clean (110) surface of W, reaction W(CO)5* → W(CO)4* + CO* (further dissociation; following W(CO)6 → W(CO)5* + CO*; the grafted W is bonded to four W of the surface), 1.13 nm² cell / rev-vdW-DF2//r2SCAN+rVV10 (remark: not checked against measurements) / activation barrier (from the start of the path) 0.26 eV / reverse barrier 0.02 eV
low-density amorphous SiO$_{2}$ network, reaction Si-O + NH3 → Si-NH2 + H-O of one molecule with one Si-O bond, mean over 3 typical bonds / PBE0-D3(BJ) on r2SCAN+rVV10 geometries (remark: barely checked against measurements; the glass is a bond-switching model; probably about 0.2 eV too low, to judge by coupled cluster on molecules; at some sites the starting state may be no true minimum; at some sites it includes the molecule's move from another atom, where it may react more easily) / activation barrier (from the molecule's lowest state beside the bond) 2.07 eV
H-terminated Si(111), reaction GeH3SiH3(g) + H* → SiH3* + GeH4(g) (exchange with a surface group; the molecule's Si atom gives one of its own H atoms to the leaving group, and takes the surface's) at a surface Si atom, 1.15 nm² cell / rev-vdW-DF2//r2SCAN+rVV10 (remark: not checked against measurements) / activation barrier (from the adsorbed state) 1.74 eV / transition-state energy (relative to the separated reactants) 1.50 eV / reverse barrier (from the adsorbed products) 1.89 eV / overall barrier (largest rise from any state to a later one, desorption included) 1.74 eV
clean GaAs(110) surface, reaction CCl4(g) → CCl3* + Cl* (dissociative adsorption; CCl3 goes to the As atom and Cl to the Ga atom) at two bonded surface atoms (bare Ga and bare As), 1.35 nm² cell / rev-vdW-DF2//r2SCAN+rVV10 (remark: r2SCAN+rVV10 missed its lab check on barriers) / activation barrier (from the adsorbed state) 0.40 eV / transition-state energy (relative to the separated reactants) 0.02 eV / reverse barrier 1.90 eV / overall barrier (largest rise from any state to a later one) 0.40 eV
(110) surface of germanium with one H atop every top-layer Ge atom, etch step (*Ge)(*GeH)2GeI + I(g) → (*GeH)2GeI2 + *Ge• (I• breaking the Ge-Ge back bond), 1.36 nm² cell / HSE06-D3(BJ)//r2SCAN+rVV10 (remark: this method missed its lab check on barriers; its electronic state is in doubt; semilocal DFT tends to lower or remove radicals' barriers) / activation barrier (from the adsorbed state) 0.55 eV / reverse barrier 0.56 eV
clean AlAs(001) with a c(4×4)β surface reconstruction, reaction AsH3(g) → AsH2* + H* (dissociative adsorption) at the two atoms of one dimer (bare As and bare As), the dimer is the middle one of its block, 1.28 nm² cell / HSE06-D3(BJ)//r2SCAN+rVV10 (remark: r2SCAN+rVV10 missed its lab check on barriers) / activation barrier (from the adsorbed state) 1.73 eV / transition-state energy (relative to the separated reactants) 1.30 eV / overall barrier (largest rise from any state to a later one) 1.73 eV
hydroxylated monoclinic-phase HfO$_{2}$(001) at 7.6 bridging OH per nm², reaction O-H* + O-TiCl3* → (O)2TiCl2* + HCl (later ligand exchange; following O-H* + TiCl4 → O-TiCl3* + HCl; the grafted Ti is bonded to two O and one OH of the surface), 1.06 nm² cell / rev-vdW-DF2//r2SCAN+rVV10 (remark: r2SCAN+rVV10 missed its lab check on barriers; no saddle was found) / activation barrier 1.97 eV
adsorbate-free Ru(0001), etch step CHF3(g) → CHF2 (on 2 Ru) + F (on 1 Ru) (CHF3 breaking its C-F bond), 1.01 nm² cell / rev-vdW-DF2//r2SCAN+rVV10 (remark: not checked against measurements; a lower path may exist; its electronic state is in doubt) / activation barrier (from the adsorbed state) 1.60 eV / transition-state energy (relative to the separated reactants) 1.46 eV / reverse barrier 2.00 eV / overall barrier (largest rise from any state to a later one) 1.60 eV
amorphous Si$_{3}$N$_{4}$ surface with 4.3 F/nm² and 4.3 NH/nm², etch step (*N)2SiF2 + H(g) → (*N)SiF2• + *NH (H• breaking the Si-N back bond, from the N side; once the site has reacted with 1 HF), at a site with one Si that starts bonded to F at 1.58, F at 1.58, N at 1.72 and N at 1.74 Å, whose 1.74 Å bond breaks, 1.16 nm² cell / rev-vdW-DF2//r2SCAN+rVV10 (remark: r2SCAN+rVV10 missed its lab check on barriers; a lower path may exist; its edge-sharing tetrahedra may be unusually reactive; one patch of a glass that a learned potential made; one site of one small amorphous model; semilocal DFT tends to lower or remove radicals' barriers; the surface is metastable, as it has a lower form) / activation barrier (from the adsorbed state) 1.03 eV / transition-state energy (relative to the separated reactants) 0.90 eV / reverse barrier 1.41 eV / overall barrier (largest rise from any state to a later one) 1.03 eV
fivefold site on the (100) surface of ScF$_{3}$, ligand transfer F* + AlCl(CH3)2 → Cl* + AlF(CH3)2, which hands Cl to a top Sc atom (originally bonded to 5 F; already with 2 Cl in place of as many F), 1.62 nm² cell / RPBE//r2SCAN+rVV10 (remark: r2SCAN+rVV10 missed its lab check on barriers; a lower path may exist; other bonds change too; the barrier may be largely the molecule's release from another site) / activation barrier (from the adsorbed state) 1.59 eV / transition-state energy (relative to the separated reactants) 0.63 eV / reverse barrier (from the adsorbed products) 0.61 eV / overall barrier (largest rise from any state to a later one, desorption included) 1.59 eV
(100)-oriented Si$_{0.5}$Ge$_{0.5}$ with a 2×1 surface whose dimer atoms each carry one Cl, etch step (*Ge)2GeCl2 → the surface without it + GeCl2(g) (GeCl2 leaving; once the site has reacted with 1 HCl), at the Ge that starts bonded to Cl at 2.17, Cl at 2.18, Ge at 2.45 and Ge at 2.46 Å, whose 2.45 Å bond breaks, whose 2.46 Å bond breaks, 1.22 nm² cell / RPBE//r2SCAN+rVV10 (remark: r2SCAN+rVV10 missed its lab check on barriers; includes the strain of a crowded layer; one random arrangement of the alloy) / activation barrier 0.95 eV / reverse barrier (from the adsorbed products) 0.80 eV / overall barrier (largest rise from any state to a later one, desorption included) 0.95 eV
glassy AlOF, ligand transfer F* + SiCl(CH3)3 → Cl* + SiF(CH3)3, which hands Cl to a top Al atom (originally bonded to 4 F and 2 O), 1.39 nm² cell / HSE06-D3(BJ)//r2SCAN+rVV10 (remark: r2SCAN+rVV10 missed its lab check on barriers; one site of one small amorphous model; the starting site has a lower form) / activation barrier (from the adsorbed state) 1.16 eV / transition-state energy (relative to the separated reactants) 0.43 eV / reverse barrier (from the adsorbed products) 1.85 eV